Computed values

Formula & Space group & Case & Method & Remark & Result \\
\hline
half-Heusler ThRhSb & - & (110)-oriented surface, 7.0 Å film & HSEsol & - & ionization energy 3.60 eV \\
beta′-MoO$_3$ & - & Te-for-Mo substitution (site 1 of 2), 1 in 8 & GGA-PBEsol & - & substitutional energy 4.75 eV \\
triclinic ordered FeSi$_{3.5}$Ge$_{0.5}$As$_{1.5}$P$_{2.5}$ & P1 & - & r²SCAN+rVV10 & doubtful: it includes the strain energy of another functional's geometry & E$_{mix}$ (ref. Fe$_2$Si$_8$As$_3$P$_5$ and Fe$_2$Ge$_8$As$_3$P$_5$, both P1) 8.685 meV atom⁻¹ \\
TaCr2 & Fd-3m & Li substituting for Cr, 1 in 16 & r²SCAN+rVV10 & - & D(E) averaged from about 0.4 eV below to about 0.4 eV above E$_F$ 0.733 states/eV per atom \\
trigonal Li$_2$ZrF$_6$ & - & (10$\bar{1}$1)-oriented surface, 12.6 Å film & HISS & - & theoretical bandgap 9.81 eV \\
orthorhombic SrPtZn & Pnma & Ga-for-Pt substitution, 1 in 8 & PET-MAD-S 1.6 (machine-learned potential) & - & substitutional energy 1.43 eV \\
CsCl-type AgCd & - & (110)-oriented surface, 11.7 Å film & r²SCAN & - & specific surface energy 0.82 J m-2 \\
NbAgCs$_{2}$Se$_{4}$ & Fddd & titanium atom occupying a niobium lattice site, 1 in 4 & HSE & doubtful & net spin magnetization integrated over the cell 1 μB \\
Sc4Rh5In & P4/mmm & neutral Sc-on-Rh antisite (next to 8 Sc), 40-atom cell, from the pure elements & r²SCAN+D3(BJ)+SOC & doubtful: it includes the strain energy of another functional's geometry & formation energy E$_f$ 2.96 eV \\
SrPt2In3 & Cmcm & (110) surface, 13.5 Å film & SG4 & doubtful: it includes the strain energy of another functional's geometry & specific surface energy 0.97 J m-2 \\
monoclinic Fe$_4$Pt$_2$Pd$_5$Ni$_5$ & Cm & Li-for-Ni substitution (site 3 of 3), 20% Li & r²SCAN & - & D(E) averaged from about 0.4 eV below to about 0.4 eV above E$_F$ 0.606 states/eV per atom; spin polarization near E$_F$ -56.15 %; net spin magnetization integrated over the cell 18.5 μB; largest atomic spin magnetic moment 3.365 μB \\
hexagonal BaCeN$_2$ & P6$_3$/mmc & (11$\bar{2}$0)-oriented surface, 9.1 Å film & HISS & - & CBM depth below vacuum 0.99 eV \\
orthorhombic Yb$_5$Ag$_3$ & Fmmm & Y-for-Yb substitution (9-fold site), 1 in 20 & SOGGA11 & doubtful: it includes the strain energy of another functional's geometry & substitutional energy 0.13 eV \\
tetragonal Ag$_4$Zn$_3$ & I4/mmm & (100)-oriented surface, 4.6 Å film & HISS & doubtful & D(E) averaged from about 0.2 eV below to about 0.2 eV above E$_F$ 0.352 states/eV per atom \\
tetragonal SrZnIn$_2$Sn & I4mm & - & BEEF-vdW & - & D(E) averaged from about 0.2 eV below to about 0.2 eV above E$_F$ 0.261 states/eV per atom \\
monoclinic Ca$_3$Hf$_2$TaN$_6$ & C2/m & (100)-oriented surface, 13.9 Å film & r²SCAN & - & D(E) averaged from about 0.2 eV below to about 0.2 eV above E$_F$ 0.134 states/eV per atom \\
tetragonal LaY$_5$Al$_4$ & P4/mmm & (110)-oriented surface, 10.0 Å film & HSE12 & - & work function Φ 3.26 eV \\
tetragonal Pt$_8$Au & I4/mmm & Pd-for-Pt substitution (next to 1 Au and 11 Pt), 1 in 24 & DFT-LDA & doubtful: it includes the strain energy of another functional's geometry & substitutional energy -0.10 eV \\
orthorhombic HfZrVN$_3$ & Imm2 & (010)-oriented surface, 6.7 Å film & GGA-PBEsol & - & theoretical bandgap 0.00 eV \\
tetragonal Ba$_5$Ge$_2$Bi & I4/mcm & neutral Ge monovacancy, 32-atom cell & HISS & - & D(E) averaged from about 0.4 eV below to about 0.4 eV above E$_F$ 0.437 states/eV per atom \\
orthorhombic NbPtGe & Pnma & (001)-oriented surface, 3.7 Å film & r²SCAN & - & work function Φ 4.26 eV \\
tetragonal RuRh$_2$Ga$_3$ & P4/mmm & - & PET-MAD-S 1.6 (machine-learned potential) & without LO-TO splitting & top zone-centre optical mode 251 1/cm \\
monoclinic Na$_2$In$_2$GeSe$_6$ & Cc & Sb-for-Ge substitution, 1 in 4 & MACE-MPA-0+D3(BJ) (machine-learned potential) & - & substitutional energy 0.93 eV \\
orthorhombic V$_3$Pt$_4$Ni & Pmmm & neutral Pt monovacancy (next to 4 Ni, 4 Pt and 4 V), 32-atom cell & HSE & - & D(E) averaged from about 0.4 eV below to about 0.4 eV above E$_F$ 0.651 states/eV per atom \\
BaCa3Al8 & P3m1 & - & HSE & - & D(E) averaged from about 0.4 eV below to about 0.4 eV above E$_F$ 0.410 states/eV per atom \\
AlZnAg$_{2}$Te$_{4}$ & I-4 & tin atom occupying an aluminum lattice site, 1 in 4 & GGA-PBEsol & - & D(E) averaged from about 0.4 eV below to about 0.4 eV above E$_F$ 0.435 states/eV per atom \\
TiMoS2Se2 & P3m1 & neutral Ti vacancy, 24-atom cell, from the pure elements & r²SCAN+D3(BJ) & doubtful: the cell, or its vacuum, may be too small for this result & formation energy E$_f$ 4.74 eV \\
Ca2AuBi & Fm-3m & (110) surface, 5.3 Å film & GGA-PBEsol & - & ionization energy 3.24 eV \\
orthorhombic CaNi$_2$P$_4$ & Fddd & (010)-oriented surface, 9.2 Å film & WC & - & theoretical bandgap 0.00 eV \\
HfTiTe4 & P2/m & - & rVV10 & - & lowest zone-center optical phonon frequency (negative if imaginary) 59.19 1/cm \\
rhombohedral La$_2$PbSnO$_6$ & R3 & neutral Pb monovacancy, 40-atom cell, from the pure elements & PET-OMat-S (machine-learned potential) & - & formation energy E$_f$ 2.50 eV \\
monoclinic IrAg$_2$Zn$_6$ & C2/m & - & GGA-PBEsol & - & volume 14.3 Å^3/atom \\